formula; symmetry; theory; mean atomic volume [Å^3/atom]
ordered NiSn₀.₂₅Ge₀.₅Si₀.₂₅; No. 6; r²SCAN; 13.9
Rb4Cu5O10; C2/m; r²SCAN; 16.7
FeCrO₂(OH)₂; No. 6; r2SCAN+rVV10; 8.0
CoF₄; No. 14; r²SCAN; 12.2